First-principles data

compound, space group, system, functional, remark, result
Ga6N3PSb2, "Cm, monoclinic", -, HSE06 hybrid DFT, -, formation enthalpy 0.00 eV/atom
Mg3NiRh2, "Cmmm, orthorhombic", -, PET-OMat-S (machine-learned potential), without LO-TO splitting, highest-frequency Γ mode without LO–TO splitting 326 1/cm
AlB4N5, "R3m, rhombohedral", under an applied pressure of 20 GPa, WC, -, calculated min. direct gap 3.854 eV
AuCaO2, "C2/m, monoclinic", -, PET-OMAD-S (machine-learned potential), without LO-TO splitting, highest-frequency Γ mode without LO–TO splitting 584 1/cm
Ga2SSe2, Imm2, -, DFT (PBEsol), -, "lowest ω_opt(Γ) (< 0 if imaginary) 79.28 1/cm; average high-frequency dielectric constant 7.489; isotropic average of the lattice thermal conductivity tensor at 300 K 7.652 W m⁻¹ K⁻¹; κl,avg (300 K, no isotope scattering) 7.860 W m⁻¹ K⁻¹; n∞ (orientational average) 2.737"
In2GaAlAs4, Pm, -, HISS, -, cell volume per atom 25.2 Å³/atom
Cu2PtTi, "P4/mmm, tetragonal", constrained to the HfPtCu2 lattice, SevenNet-l3i5 (machine-learned potential), without LO-TO splitting, highest-frequency Γ mode without LO–TO splitting 117 1/cm
PdSn3Y2, "Cm, monoclinic", -, DFT (PBEsol), -, "electronic DOS in a window of about ±0.2 eV centered on the Fermi energy 0.572 states/eV per atom; shear modulus (VRH average) 29.67 GPa; VRH Young's modulus 79.29 GPa; polarization-averaged intraband plasma energy 2.916 eV; bulk resistivity × MFP, directional mean 22.11 10⁻¹⁶ Ω m²; VRH Poisson's ratio 0.336"
ZrSc7Bi4, I-42m, -, DFT (PBEsol), -, cell volume per atom 23.7 Å³/atom
Ni2TeY2, "P-6m2, hexagonal", ε_biax = -2% in the (0001) plane, HSE06 hybrid DFT, -, calculated bandgap energy 0.00 eV
CeSnO4, P4/mmm, "-4.5% biaxial strain in the (001) plane, other dimensions held", SevenNet-l3i5 (machine-learned potential), -, lowest ω_opt(Γ) (< 0 if imaginary) -168.8 1/cm
Ag7Ni, "Fm-3m, cubic", -, DFT (PBEsol), -, lowest ω_opt(Γ) (< 0 if imaginary) 58.92 1/cm; λ 0.091; electron mean free path λ (300 K) 44.47 nm
AsPdTi, "P-62m, hexagonal", -, PET-OMat-S (machine-learned potential), -, cell volume per atom 16.0 Å³/atom
GeHgRu3Si, "I4/mmm, tetragonal", -, HSE06 hybrid DFT, -, cell volume per atom 14.1 Å³/atom
Rb2KAu3Bi2, R-3m, at 2 GPa, MACE-MPA-0 (machine-learned potential), without LO-TO splitting, highest-frequency Γ mode without LO–TO splitting 160 1/cm
Pb3Si3Sn2, "Cmm2, orthorhombic", -, r2SCAN meta-GGA, -, electronic DOS in a window of about ±0.2 eV centered on the Fermi energy 0.115 states/eV per atom
AsZr3, "Pm-3n, cubic", -, DFT (PBEsol), doubtful, λ 1.656; electron mean free path λ (300 K) 0.943 nm
Hf3Se2, I4/mmm, -, LAK, doubtful: it includes the strain energy of another functional's geometry, formation enthalpy -0.95 eV/atom
AuH2Li, "R-3m, rhombohedral", -, PBEsol+D3, -, formation enthalpy -0.32 eV/atom
Hf4InRh, "P4/mmm, tetragonal", -, TPSS, -, formation enthalpy -0.40 eV/atom
CoNi4Pd, "P3m1, trigonal", "uniaxial ε_[11-20] = +2.4%, ε⊥ = 0", HSE06 hybrid DFT, doubtful: the cell isn't fully relaxed, "electronic DOS in a window of about ±0.2 eV centered on the Fermi energy 0.347 states/eV per atom; spin polarisation in the vicinity of the Fermi level -32.58 %; maximum site-projected spin moment 2.156 μB; E(ε) − E(0) -1.132 meV/atom; uniaxial stress (+ tensile, − compressive) 6.260 GPa"
In2SnS, I-42d, -, TPSS, -, cell volume per atom 31.8 Å³/atom
Ca3I2MgPSb, "Pm, monoclinic", -, DFT (PBEsol), -, formation enthalpy -1.27 eV/atom
PdZr2, "C2/m, monoclinic", -, r²SCAN+SOC, -, electronic DOS in a window of about ±0.4 eV centered on the Fermi energy 0.667 states/eV per atom